{"compound": "dissociation step c-CH(SiH2)CHCHCHCH(ad) → c-C5H5(ad) + SiH2(ad) on the Si-terminated (011) facet of PtSi (axis convention b < a < c)", "method": "RPBE//rev-vdW-DF2", "remark": "a much lower path may exist", "activation barrier from the adsorbed reactant [eV]": 0.93}
{"compound": "gaseous V(OH)2", "system": "name: dihydroxovanadium", "method": "ωB97M-V without VV10//ωB97X-D3(BJ)", "dipole moment [D]": 0.04}
{"compound": "gas-phase negative ion formation via e⁻ + AlCl2(NCO) → AlCl(NCO) + Cl⁻", "method": "PBE0-D3(BJ)//ωB97X-D3(BJ)", "remark": "not checked against measurements", "thermochemical threshold energy at 0 K [eV]": 1.37}
{"compound": "solution-phase Ge–H scission by HF (germanium model cluster GeH(GeH3)2–H, water as solvent)", "system": "1 further explicit water, etchant at 1 mol/L, direct path with no adduct", "method": "ωB97M-V/SMD//B3LYP-D4", "remark": "this method missed its lab check", "Gibbs energy of the reactant complex relative to the separated reactants (25 °C) [kJ/mol]": 26.1, "Gibbs energy of the transition state relative to the separated reactants (Ge-F forms, Ge-H breaks and H transfer, 25 °C) [kJ/mol]": 159.8, "Gibbs energy of the product complex relative to the separated reactants (25 °C) [kJ/mol]": 8.3}
{"compound": "the reaction Mo(C6H6)(NH2)* → Mo(NH2)* + C6H6* on Mo/N-terminated β-Mo2N(001)", "method": "RPBE//rev-vdW-DF2", "remark": "this method puts whole depositions too far uphill", "reaction energy (each species adsorbed separately) [eV]": 0.19}
{"compound": "amorphous indium gallium zinc oxide with an atomic ratio of In:Ga:Zn = 2:3:1", "system": "In atom (neighbours O at 2.06, 2.10, 2.16, 2.24, 2.27 and 2.36 Å; nearest metal Ga at 3.15 Å; 5.46 Å from the defect) at an O vacancy (charge +1; the missing O was bonded to 1 In and 2 Ga; nearest metals Ga at 1.7 Å, In at 2.1 Å, Ga at 2.3 Å, Ga at 3.2 Å and Ga at 3.7 Å)", "method": "r2SCAN meta-GGA", "remark": "not checked against measurements; a learned potential made the glass; this method's Ga and In couplings were 30 to 70% too small in two measured radicals; the isotropic part lacks core polarization; this form is never the stable one in HSE06", "isotropic ¹¹⁵In hyperfine coupling [MHz]": 56.6, "principal ¹¹⁵In hyperfine value (smallest in size) [MHz]": 54.3, "principal ¹¹⁵In hyperfine value (middle in size) [MHz]": 54.6, "principal ¹¹⁵In hyperfine value (largest in size) [MHz]": 60.9}
{"compound": "amorphous In-Ga oxide (In:Ga = 3:1)", "system": "Ga atom (neighbours O at 1.82, 1.84 and 1.84 Å; nearest metal Ga at 2.90 Å; 1.74 Å from the defect) with the most spin in its sphere at an O vacancy (charge +1; the missing O was bonded to 1 In and 2 Ga; nearest metals Ga at 1.7 Å, In at 2.1 Å, Ga at 2.1 Å, Ga at 3.2 Å and In at 3.2 Å)", "method": "LAK on r2SCAN geometries", "remark": "a learned potential made the glass; this form is never the stable one in HSE06", "net s spin on the atom (in its PAW sphere) [electrons]": 0.080, "net p spin on the atom (in its PAW sphere) [electrons]": 0.103, "net d spin on the atom (in its PAW sphere) [electrons]": 0.009}
{"compound": "surface Al vacancy on Al/Rh-terminated RhAl(110) (CsCl structure)", "system": "bulk-terminated surface", "method": "r2SCAN meta-GGA", "remark": "this method missed its lab check on pure metals' adatoms; a lower path may exist", "migration barrier (across [001]) [eV]": 2.23, "activation energy of diffusion, formation plus migration (across [001], stoichiometric crystal at 300 °C) [eV]": 4.10}
{"compound": "OAc-loss channel giving rearranged [Co(OAc)]⁻ in gas-phase DEA to Co(OAc)2", "method": "ωB97M-V//ωB97X-D3(BJ)", "remark": "not checked against measurements", "thermochemical threshold energy at 0 K [eV]": 3.80}
{"compound": "amorphous InGaZnO4 surface with an OH density of 6.9 nm⁻²", "system": "reaction aniline → NHPh* + H* (by N-H scission), supercell area 1.16 nm², p_gas = 10 Pa", "method": "transition-state theory on optB88-vdW//r2SCAN+rVV10", "remark": "r2SCAN+rVV10 missed its lab check on sticking probabilities; one patch of a glass that a learned potential made; the product can fall back, so it assumes a further step that takes 1 s; the slab has a lower form; with estimated vibrations", "log10 of the net rate per site in s⁻¹, ignoring competing reactions (150 °C)": 1.1, "log10 of the net rate per site in s⁻¹, ignoring competing reactions (250 °C)": -1.8, "log10 of the net rate per site in s⁻¹, ignoring competing reactions (350 °C)": -3.7, "log10 of the net rate per site in s⁻¹, ignoring competing reactions (450 °C)": -5.1}
{"compound": "4-formula-unit SrTiO3 perovskite supercell with 1 Hf substituted for Ti", "system": "monodomain (001) film commensurately strained to SrVO3, P4 phase, a ≤ b in pseudocubic notation, fixed-strain conditions at 0 K", "method": "r2SCAN+rVV10 with PBEsol's Born charges and ε∞", "remark": "this method missed its lab check; for one orientation of the dopants; the cell is polar, so this may be a frozen ferroelectric's response; r2SCAN+rVV10 missed a lab check of how strain shifts anatase's soft mode; omits the quantum motion that keeps real SrTiO3 non-polar", "polarization induced by 1 MV/cm (normal to the film, in the softer sense) [μC/cm²]": 3.56, "energy density stored at 1 MV/cm (normal to the film, in the softer sense) [J/cm³]": 1.74}
{"compound": "Ru(0001), with a quarter layer of O in hcp hollows (2×2), after adsorbing 15.9 F per nm²", "system": "removal of one surface atom as RuF4(g), 1.01 nm² cell", "method": "RPBE//r2SCAN+rVV10", "remark": "not checked against measurements; a rebuilt layer, which a real surface needn't reach; an upper bound", "removal energy (at the easiest site found, with any ligands taken from the surface) [eV]": 0.47}
{"compound": "the gas-phase dissociative electron attachment e⁻ + W(CO)3(NH3) → W(CO)3⁻ + NH3", "method": "PBE0-D3(BJ)//ωB97X-D3(BJ)", "remark": "not checked against measurements", "thermochemical threshold energy at 0 K [eV]": -0.21}
{"compound": "the gas-phase dissociation CH2=CMeCOOMe → CH3OC(O)CCH2 + CH3", "system": "parent molecule: methyl methacrylate", "method": "PBE0-D3(BJ)//ωB97X-D3(BJ)", "remark": "not checked against measurements", "bond dissociation energy at 0 K [eV]": 4.23}
{"compound": "dissociative electron ionisation of an isolated RuCl(CO)4 molecule into Ru(CO)4⁺, atomic chlorine and 2 outgoing electrons", "method": "PBE0-D3(BJ)//ωB97X-D3(BJ)", "remark": "not checked against measurements", "thermochemical threshold energy at 0 K [eV]": 10.31}
{"compound": "formation of the Hf(SH)2⁺/SH⁻ ion pair in electron collisions with free Hf(SH)3 molecules", "method": "CCSD(T)//ωB97X-D3(BJ)", "remark": "not checked against measurements", "thermochemical threshold energy at 0 K [eV]": 8.80}
{"compound": "gas-phase dissociative ionization e⁻ + GaCl2(SMe) → GaCl(SMe)⁺ + Cl + 2 e⁻", "method": "ωB97M-V//ωB97X-D3(BJ)", "remark": "not checked against measurements", "thermochemical threshold energy at 0 K [eV]": 11.59}
{"compound": "reaction Zn(C2H5)(dmap)* → Zn(C2H5)* + dmap* on Cu(111)", "system": "dmap: 1-dimethylamino-2-propoxide", "method": "rev-vdW-DF2", "remark": "this method missed its lab check; DFT didn't follow the whole path", "activation barrier from the adsorbed reactant [eV]": 0.27, "energy of the transition state relative to the gas-phase reactant [eV]": -1.24}
{"compound": "amorphous In-Zn-O with In:Zn = 1:1", "system": "In atom (with a share of the trapped electrons; neighbours O at 2.07, 2.22, 2.23 and 2.27 Å; nearest metal Zn at 2.80 Å; 3.29 Å from the defect) at interstitial H (charge -1; as a hydroxyl; nearest metals In at 2.6 Å, In at 2.7 Å, In at 2.7 Å, Zn at 2.9 Å and Zn at 3.1 Å)", "method": "LAK ΔSCF on r2SCAN geometries", "remark": "not checked against measurements; a learned potential made the glass; metals trap two of the electrons, and in HSE06 such forms are almost never as stable as charge +1; includes a lasting rearrangement of the glass; without the cell's charged background, about 0.2 eV higher per unit of positive charge", "core-level In 3d binding-energy shift (relative to its element's mean in the defect-free film) [eV]": -0.11}
{"compound": "gas-phase reaction GaH2(NCO) → GaH + HNCO", "method": "PBE0-D3(BJ)", "remark": "not checked against measurements", "activation enthalpy at 298 K (one step) [kJ/mol]": 233.3, "activation entropy at 298 K and 1 bar (one step) [J/(mol K)]": 8}
{"compound": "layered hexagonal (held flat) ZnO", "system": "clamped to the wurtzite phase's (0001) plane at -3% biaxial strain", "method": "RPA@r2SCAN on r2SCAN+rVV10 geometries", "remark": "not checked against measurements", "energy relative to the wurtzite film [meV per formula unit]": 501.1}
{"compound": "SiO2/Si(110)", "system": "Si atom (bonded to 3 Si at 2.34 to 2.39 Å; 2.1 Å from the defect's centre; 6.7 Å into the Si from the interface) at a Si vacancy (charge -1; spin moment 1 μB; 6.7 Å into the Si from the interface) in a stack", "method": "r2SCAN ΔSCF on HSE06 geometries", "remark": "atoms' shifts narrowly missed their lab check; one small model of the interface; the mean of any spin-split line; the frozen core made Si's shifts 12% too large in test molecules; not converged with the cell's size", "core-level Si 2p binding-energy shift (relative to the mean line inside the Si without the defect) [eV]": -1.16}
{"compound": "reaction Mo((CH3)3CN)2(N(CH3)2)2* → Mo((CH3)3CN)(N(CH3)2)2* + (CH3)3CN* on Mo(110) precovered with 1.7 N(CH3)2 per nm²", "system": "surface cell area 1.75 nm²", "method": "r2SCAN+rVV10//rev-vdW-DF2", "remark": "the same calculation in rev-vdW-DF2 missed its lab check on clean surfaces' barriers", "activation barrier from the adsorbed reactant [eV]": 0.14, "energy of the transition state relative to the gas-phase reactant [eV]": -4.51, "energy of the transition state less that on the clean surface, both relative to the gas [eV]": 0.31}
{"compound": "surface-fluorinated α-Al2O3(0001), 10.2 F nm⁻²", "system": "ligand transfer F* + Al(CH3)3 → CH3* + AlF(CH3)2, which hands CH3 to a top Al atom (originally bonded to 2 O and 2 F), 1.37 nm² surface cell", "method": "transition-state theory on RPBE//r2SCAN+rVV10", "remark": "r2SCAN+rVV10 missed its lab check on barriers; a higher saddle may lie on the way; the products lie above the transition state; the saddle may be that of another motion; the starting site has a lower form", "log10 of the rate constant of crossing the barrier in s⁻¹ (from the adsorbed state, 150 °C)": 11.6, "log10 of the rate constant of crossing the barrier in s⁻¹ (from the adsorbed state, 250 °C)": 11.8, "log10 of the rate constant of crossing the barrier in s⁻¹ (from the adsorbed state, 350 °C)": 12.0}
{"compound": "gas-phase reaction BCl2(NHiPr) → BCl2(NH2) + propene", "method": "CCSD(T)//PBE0-D3(BJ)", "remark": "not checked against measurements", "activation enthalpy at 298 K (one step) [kJ/mol]": 331.9}
{"compound": "gas-phase reaction HN(CH3)2 + Si(OCH3)(OSiH3)3 → CH3OH + Si(OSiH3)3(N(CH3)2)", "system": "second reactant: a molecular model of a methoxy group; surface modeled: silica", "method": "ωB97M-V//ωB97X-D3(BJ)", "remark": "not checked against measurements", "transition-state enthalpy at 298 K (relative to the separated reactants, singlet path, step 2 of 2) [kJ/mol]": 62.5}
{"compound": "zirconium–platinum neutral-atom pair in isolation", "system": "head-on approach along the lowest potential curve found, at the stated c.m. energy", "method": "scalar-relativistic Hartree-Fock", "remark": "not checked against measurements; lacks spin-orbit coupling, which matters here", "distance of closest approach (at 1 eV) [Å]": 1.878, "distance of closest approach (at 3 eV) [Å]": 1.812, "distance of closest approach (at 10 eV) [Å]": 1.639, "distance of closest approach (at 30 eV) [Å]": 1.432, "distance of closest approach (at 100 eV) [Å]": 1.182}
{"compound": "Pt(111) (clean surface)", "system": "full inhibitor layer of acetic acid (bound by AcOH → C2H3O2* + ½ H2), A = 1.67 nm², θ = 7.2 molecules nm⁻²", "method": "r2SCAN+rVV10", "remark": "this method missed its lab check on layers' densities and losses", "mean reaction energy per molecule [eV]": -0.52, "reaction energy of putting back the most weakly held molecule [eV]": -0.42}
{"compound": "gaseous Rh(OMe)", "system": "name: methoxorhodium", "method": "binary-encounter-Bethe (BEB) theory on Hartree-Fock orbitals with an ωB97M-V threshold", "remark": "not checked against measurements; Hartree-Fock's electronic state may differ from DFT's", "total electron-impact ionization cross section at 50 eV [Å²]": 9.99, "total electron-impact ionization cross section at 70 eV [Å²]": 10.7, "total electron-impact ionization cross section at 100 eV [Å²]": 10.6, "total electron-impact ionization cross section at 200 eV [Å²]": 8.76, "total electron-impact ionization cross section at 500 eV [Å²]": 5.35, "total electron-impact ionization cross section at 1000 eV [Å²]": 3.29}
{"compound": "amorphous indium gallium zinc oxide with an atomic ratio of In:Ga:Zn = 1:2:1", "system": "O atom (bonded to 1 In and 3 Ga; 3.33 Å from the defect) at interstitial H (charge -1; as a hydroxyl; nearest metals Ga at 2.5 Å, Ga at 2.6 Å, Ga at 2.6 Å, Ga at 2.6 Å and In at 2.6 Å)", "method": "r2SCAN meta-GGA", "remark": "not checked against measurements; a learned potential made the glass; metals trap two of the electrons, and in HSE06 such forms are almost never as stable as charge +1; without the cell's charged background, about 0.2 eV higher per unit of positive charge; with the core hole its sign may differ", "initial-state O 1s binding-energy shift (relative to its element's mean in the defect-free film) [eV]": 0.06, "initial-state O 1s binding-energy shift (relative to the same atom without the defect) [eV]": 0.27}
{"compound": "native oxide of molybdenum, modeled as amorphous MoO3 with 4.1 OH per nm²", "system": "reaction [C2H3O2]* + Ru(tmm)(CO)3 → [C2H3O2]Ru(tmm)(CO)2* + CO (Ru(tmm)(CO)3 = tricarbonyl(trimethylenemethane)ruthenium) at a full inhibitor layer of acetic acid (bound by AcOH + OH* → C2H3O2* + H2O; 4.1 per nm²), 1.46 nm² supercell", "method": "optB88-vdW//r2SCAN+rVV10", "remark": "not checked against measurements; a structure isn't fully relaxed; one patch of a glass that a learned potential made; the reference layer relaxed to a lower form", "reaction energy (from the separated reactants to the adsorbed products) [eV]": 0.54, "reaction energy (from the separated reactants to the separated products) [eV]": 0.80}
{"compound": "orthorhombic Hf0.5Zr0.5O2(100) film on an amorphous SiO2 substrate", "system": "O atom (bonded to 1 Si at 1.69 Å, 1 Zr at 2.17 Å and 1 Hf at 2.24 Å; 3.7 Å from the defect's centre; 1.2 Å into the orthorhombic Hf0.5Zr0.5O2 from the interface) at an O vacancy (charge +2; 2.1 Å into the amorphous SiO2 from the interface) in a stack", "method": "HSE06 hybrid DFT", "remark": "one small model of the interface; the alloy is an ordered stand-in; includes a wider rearrangement of the stack", "intrinsic-atomic-orbital (IAO) charge of O (ground state) [e]": -0.89}